Calculations on the Se_Sb^{0} defect in a sheet of Sb2Se3 (35-atom host supercell, Se-rich regime) with GGA-PBEsol yield an E_form of 1.07 eV.
With GGA-PBE, we obtain for a (0001)-oriented surface of corundum-type Ga2O3 (t_film = 9.1 Å) a ⟨dNN⟩ of 1.900 angstrom, a film thickness measured between the outermost atomic centers of 6.976 angstrom and a closest atom–atom distance of 1.798 angstrom.
With revPBE+D3(BJ), we obtain for the S_N defect (site 2 of 3) in monoclinic B2NP (No. 8) (site fraction 1/6) (remark: doubtful: it includes the strain energy of another functional's geometry) an energy of substitution of 1.85 eV.
With PBE+D3(BJ), we obtain for the Cd_Al defect in triclinic AlGaO3 (No. 2) (site fraction 1/6) (remark: doubtful: it includes the strain energy of another functional's geometry) an energy of substitution of 6.94 eV.